DFT results

Formula & Space group & Functional & DOS near E_F (about ±0.4 eV) [states/eV per atom] \\
\hline
NiIr₃Ca₂Ge₄ & C222, no. 21 & AM05 & 0.552 \\